DFT results

Q: What does HSE06 hybrid DFT give for a Ti₂NbPd₈(001) slab (C2/m, #12) (6.0 Å film) (remark: doubtful: it includes the strain energy of another functional's geometry)?
A: The surface energy γ is 1.8 J/m².

Task: estimate the HSEsol result for a CaScPt₂Al(100) slab (I4̄m2, #119) (6.2 Å film) (remark: doubtful: it includes the strain energy of another functional's geometry).
Answer: surface energy γ 1.3 J/m²

Q: What does DFT (PBEsol) give for a TaWCo₄(101̄0) slab (P6₃mc, #186) (4.0 Å film)?
A: The surface energy γ is 3.2 J/m².

Task: estimate the DFT (PBEsol) result for the (010) surface of MgCd4Se5 (Cm) (8.6 Å film).
Answer: surface energy γ 0.4 J/m²